According to DFT-r2SCAN, the (10-10) surface of Zr2TlC (P63/mmc) (ending in Tl (out of Zr2Tl) over 2 Zr (out of Zr2Tl) and 2 C) has a Δz of surface Tl (positive away from the slab center) of -0.08 Å. According to r2SCAN+rVV10, the (110) surface of Sr3LaP3 (P213) (ending in P over Sr2P) has a Δz of surface P (positive away from the slab center) of -0.23 Å. At the DFT-r2SCAN level, tetragonal Ti3P(100) (P42/n) (Ti termination above P and Ti) shows a Δz of surface Ti (positive away from the slab center) of -0.19 Å. According to DFT-r2SCAN, orthorhombic Ru2Si(100) (Pnma) (Si termination above Ru) has a Δz of surface Si (positive away from the slab center) of -0.29 Å. According to DFT-r2SCAN, the (001) surface of CsVO2(SeO3) (P21) (ending in O over Se and O) has a Δz of surface O (positive away from the slab center) of 0.29 Å. According to r2SCAN+U, triclinic Na3CoO3(11-2) (P-1) (Na termination above O) has a Δz of surface Na (positive away from the slab center) of -0.28 Å. According to r2SCAN+U, the (10-10) surface of MgZnMnF6 (P-31c) (ending in ZnF2 (out of MgZnF4) over MgF2 (out of MgZnF4) and Mn2F4) has a Δz of surface F (positive away from the slab center) of 0.04 Å and a Δz of surface Zn (positive away from the slab center) of -0.23 Å. According to DFT-r2SCAN, monoclinic La3Co2Ga3(20-1) (C2/m) (a half layer of La termination above LaGa) has a Δz of surface La (positive away from the slab center) of -0.36 Å. At the DFT-r2SCAN level, monoclinic RbNaTiO3(101) (C2/c) (O termination above RbNaTiO) shows a Δz of surface O (positive away from the slab center) of 0.19 Å. According to DFT-r2SCAN, orthorhombic TaW3(001) (Cmcm) (TaW3 termination above TaW3) has a Δz of surface Ta (positive away from the slab center) of 0.00 Å and a Δz of surface W (positive away from the slab center) of -0.08 Å. At the r2SCAN+rVV10 level, the (101) surface of monoclinic Bi2Se3 (bismuth triselenide) (P21/m) (Bi2Se3 termination above Bi2Se3) shows a Δz of surface Bi (positive away from the slab center) of -0.14 Å. At the DFT-r2SCAN level, orthorhombic Ba4PtTi2O10(001) (Cmce) (a half layer of O termination above TiO2) shows a Δz of surface O (positive away from the slab center) of -0.36 Å. According to DFT-r2SCAN, monoclinic Y2OS2(100) (P21/c) (S termination above Y) has a Δz of surface S (positive away from the slab center) of -0.07 Å. According to r2SCAN+rVV10, monoclinic Na2CaP2S6·8H2O(11-1) (C2/c) (S termination above NaPS) has a Δz of surface S (positive away from the slab center) of 0.13 Å. At the DFT-r2SCAN level, monoclinic YScGeO5(110) (C2/c) (O termination above YGeO) shows a Δz of surface O (positive away from the slab center) of -0.90 Å. At the DFT-r2SCAN level, hexagonal SnNbS2(10-11) (P63/mmc) (a half layer of Sn termination above S) shows a Δz of surface Sn (positive away from the slab center) of -0.43 Å.